Simulation summary

Compound, Symmetry, Case, Theory, Workfunction [eV]
tetragonal MnCo3Ga4 intermetallic, P4/mmm, (104) surface plane, DFT (r2SCAN), 4.6
tetragonal lanthanum niobium germanide LaNb2Ge2(105), I4/mmm, -, DFT (r2SCAN), 3.3
Y5AlTe4, I4/m, (310) surface, DFT (r2SCAN), 3.3
ReNi, P4/mmm, (201) surface, DFT (r2SCAN), 4.9
orthorhombic Sr2Au5Zn5 intermetallic, Pmmm, (111) surface plane, DFT (r2SCAN), 3.9
tetragonal titanium silicide Ti3Si(111), P4_2/n, -, DFT (PBEsol), 3.7
tetragonal thorium iridium germanide ThIr2Ge2(103), P4/nmm, -, DFT (r2SCAN), 4.1
tetragonal Fe2Be intermetallic, I4/mcm, (301) surface plane, DFT (r2SCAN), 4.1
rhombohedral yttrium titanium nitride Y8TiN6(2-1-16), R-3, -, DFT (PBEsol), 2.6
orthorhombic Hf3Cu4Ga4 intermetallic, Immm, (121) surface plane, DFT (r2SCAN), 4.5
rhombohedral CaLu2Co9 intermetallic, R-3m, (11-26) surface plane, DFT (r2SCAN), 3.5
Hf4IrTl, P4/mmm, (103) surface, r2SCAN+rVV10, 4.3
tetragonal barium nickel phosphide BaNi2P2(103), I4/mmm, spin polarisation off, DFT (r2SCAN), 3.5
tetragonal scandium zirconium nitride ScZrN2(110), P4/mmm, -, DFT (r2SCAN), 2.0
pyrochlore Tl2Mn2O7(110), -, -, DFT (r2SCAN), 6.2
Ni7PtSi8, P-1, "(20-1) surface, no spin", DFT (r2SCAN), 5.0
rhombohedral Ca2Pd3Al intermetallic, R-3m, (11-23) surface plane, DFT (r2SCAN), 3.3
trigonal zirconium titanium carbide Zr2TiC3(10-12), P-3m1, -, DFT (r2SCAN), 4.2
cubic yttrium dialuminide(110), Fd-3m, -, DFT (r2SCAN), 3.9
tetragonal Fe2Ir intermetallic, I4/mmm, (110) surface plane, DFT (r2SCAN), 4.9
tetragonal terbium iron boride TbFeB(001), P4/nmm, -, DFT (r2SCAN), 3.3
monoclinic Fe8Co3 intermetallic, C2/m, (010) surface plane, DFT (r2SCAN), 4.9
tetragonal erbium nickel germanide ErNi2Ge2(103), I4/mmm, spin polarisation off, DFT (r2SCAN), 4.3
LiMg8Au6, R-3, (11-26) surface, DFT (r2SCAN), 3.8
A15 Zr3Sn, Pm-3n, (100) surface, DFT (r2SCAN), 3.6
hexagonal thallium antimonide(11-20), P6_3mc, -, DFT (r2SCAN), 4.5
Hf6C, R-3, (2-1-13) surface, DFT (r2SCAN), 3.9
hexagonal YPd2Al3 intermetallic, P6/mmm, (11-20) surface plane, DFT (r2SCAN), 4.2
A15 Ta3Au, Pm-3n, (110) surface, DFT (r2SCAN), 4.4
orthorhombic hafnium gallium carbide Hf3GaC(150), Cmcm, -, DFT (r2SCAN), 3.6
orthorhombic indium tin sulfide InSn2S4(201), Cmmm, -, r2SCAN+rVV10, 4.8
V2B3, Cmcm, (151) surface, DFT (r2SCAN), 4.2